## BaYCuS3 (Cmcm, No. 63), hole carriers
HSE06 + spin-orbit coupling results
(PF/τ)_max (300 K, abs(S) ≥ 100 μV/K): 9.0 ×10¹⁰ W/(m K² s)